formula; symmetry; functional; volume [Å³ per atom]
Sc2Se2Te; R3m; LDA; 24.1